First-principles data

the gas-phase dissociative electron attachment e⁻ + SeOF4 → SeF4⁻ + O; r2SCAN-D4//ωB97X-D3(BJ) (remark: not checked against measurements); thermochemical reaction threshold ΔE(0 K) -0.43 eV
gas-phase dissociative ionization e⁻ + CuCp → Cu⁺ + Cp + 2 e⁻; CCSD(T)//ωB97X-D3(BJ) (remark: not checked against measurements); thermochemical reaction threshold ΔE(0 K) 10.37 eV
(101) surface of α-cristobalite SiO$_2$ with a single-silanol density of 4.9 nm⁻², surface O atom (bonded to H, and to C of the adsorbate; accepting an H bond from O, donating an H bond to O; 1.0 Å above the adsorbate-free surface's top heavy atom) beside reacted HCHO (turned into CH3O2 (with OH from the slab, on Si)), at a coverage of 0.61/nm²; PBEsol ΔSCF on r2SCAN+rVV10 geometries (remark: its lab check passed, but had no case like this; other products may be lower); O 1s binding energy (referenced to the vacuum level of the adsorbate-free surface, calibrated to one measured line) 538.73 eV; binding energy offset of the oxygen 1s photoemission peak from the substrate's own peak 0.79 eV
Mo solute at the (20-21)[1-210] symmetrical tilt grain boundary in hcp Ru, substitutional at the most open Ru site, one solute per 0.72 nm²; r2SCAN (remark: this method missed its lab check); impurity segregation energy with respect to the substitutional position in bulk Ru (negative = attractive) -0.21 eV
Σ17 (530)[001] symmetric tilt grain boundary in C11b WSi2; r2SCAN; shortest Si-Si contact 2.38 Å; closest Si-W approach 2.41 Å; shortest W-W contact 2.98 Å
single F-for-O substitution in an amorphous oxide with cation composition In:Ga:Zn = 3:1:2, O site originally coordinated by Ga (1.90 Å) and two In (2.04 and 2.20 Å); HSE06 (remark: a learned potential made the glass; not checked against measurements; one site in one model); reaction energy ΔE for V_O (charge 0) + ½F$_2$ → filled site (charge +1) with E$_F$ at the conduction band minimum (negative if favourable) -4.46 eV; reaction energy ΔE for V_O (charge +2) + ½F$_2$ → filled site (charge +1) with E$_F$ at the conduction band minimum (negative if favourable) -3.98 eV
pristine cobalt (0001) substrate, Mo atom (in Cl3MoO; bonded to O and 3 Cl, and to Co of the surface) of the adsorbed product of the step MoOCl4 → MoOCl3* + Cl*, at a coverage of 1.19/nm²; RPBE ΔSCF on r2SCAN+rVV10 geometries (remark: its lab check passed, but had no case like this; its calibration, in a metal, may not carry over; the product may have lower forms; about the mean of a spin-split line; less sure for a transition metal in a compound); molybdenum 3d5/2 electron binding energy below the Fermi level after calibration against a single experimental peak 228.58 eV
atomic Cl adsorbed on Si/Ti-terminated C54-TiSi2(131) (axes a < b < c); rev-vdW-DF2 (remark: this method missed its lab check); binding energy to the surface (negative if bound) -4.29 eV; reaction energy of formation from gaseous HCl and gaseous H$_2$ -2.01 eV
polar orthorhombic HfO$_2$ (space group 29) with cation-site Ba at 6.25% and compensating O vacancies on 3.12% of the O sublattice, (001) film, ε$_{xx}$ = ε$_{yy}$ = 0%, single SQS cell (Hf$_{30}$Ba$_2$O$_{62}$); r2SCAN+rVV10; average transverse effective charge Z*$_T$ of Ba 2.86 e; average transverse effective charge Z*$_T$ of Hf 5.16 e; average transverse effective charge Z*$_T$ of O -2.59 e
amorphous Ga-Zn oxide (Ga:Zn = 1:1), O atom (neighbours Ga at 1.86 Å (which has 5 O), Zn at 1.92 Å (4 O), Zn at 1.95 Å (3 O); 5.43 Å from the defect) at an O vacancy holding one H (charge 0; as H on metal; the missing O was bonded to 2 Ga and 2 Zn; nearest metals Zn at 1.9 Å, Zn at 2.0 Å, Ga at 2.4 Å, Ga at 2.4 Å and Zn at 3.1 Å); r2SCAN (remark: not checked against measurements; a learned potential made the glass; this form is never the stable one in HSE06); contact hyperfine parameter for O-17 -47.1 MHz; principal ¹⁷O HFCC (smallest in magnitude) -37.4 MHz; intermediate-magnitude principal component of the oxygen-17 hyperfine interaction -37.5 MHz; largest-magnitude principal value of the ¹⁷O hyperfine tensor -66.5 MHz
gaseous PH2(OtBu), name: (tert-butoxy)phosphine; ωB97M-V//ωB97X-D3(BJ); P 3p contribution to the hole orbital after ionisation without geometry relaxation 56 %; P 3s contribution to the hole orbital after ionisation without geometry relaxation 14 %; H 1s contribution to the hole orbital after ionisation without geometry relaxation 12 %; O 2p contribution to the hole orbital after ionisation without geometry relaxation 10 %; C 2p contribution to the hole orbital after ionisation without geometry relaxation 5 %; r$_{rms}$ (ionized orbital, vertical ionization) 1.6 Å
clean (110) surface of molybdenum, MoOCl4 adsorbed on a full inhibitor layer of trimethoxy(propyl)silane (bound by Si(nPr)(OMe)3 → SiC5H13O2* + CH2O* + ½ H2; 2.0 per nm²), less one molecule per cell,, A = 1.54 nm² per cell; r2SCAN+rVV10 (remark: not checked against measurements); adsorption energy for molecular (undissociated) adsorption, negative if favourable -6.86 eV
beta-Si3N4 (space group P63/m), C on Si's site next to Mg on Si's site, charge -1, C1 symmetry, atom: the defect's C, with 3 N as neighbours; r2SCAN (remark: further local modes may be missing); Einstein frequency along the stiffest axis (all other atoms fixed) 1197 cm^-1; single-atom vibrational frequency along the axis of intermediate stiffness with all other atoms frozen 1017 cm^-1; ν̃_E (softest axis, all other atoms fixed) 636 cm^-1
O vacancy near the interface of HfO$_2$/SiO$_2$ on Si(001), 0.1 Å past interface 1, in the a-SiO$_2$ film covering the top (001) face of Si, site's bonded neighbours: 2 Si; r2SCAN (remark: one site in one model; shallow levels aren't counted); q for all E$_F$ within the Si band gap 0.00 e
equilibrium in water between reactants [VOF(OH)(H$_2$O)$_3$]⁺ + HF and products [VOF$_2$(H$_2$O)$_3$]⁺ + H$_2$O; ωB97M-V/C-PCM//B3LYP-D4 with no outer waters (remark: not checked against measurements, and ωB97M-V/SMD's mean absolute error on binding constants is 8.1 log units); common logarithm of the reaction equilibrium constant at 25 °C -0.8
4H-SiC, arsenic-carbon pair (As$_{Si}$–C$_{Si}$), 4H polytype, charge +1, C1 symmetry, local vibrational mode: the 5th highest of 6 found about its light atoms, mainly a stretch of C-C, in a phonon gap; r2SCAN (remark: its lab check passed, but had no case like this; the defect has a further local mode, which wasn't calculated); ¹²C→¹³C isotope shift of the harmonic frequency for the defect's C atom -3.0 cm^-1; harmonic isotopic shift Δν relative to ¹²C on ¹³C labeling of a single site 1.69 Å from the C of the defect -12.3 cm^-1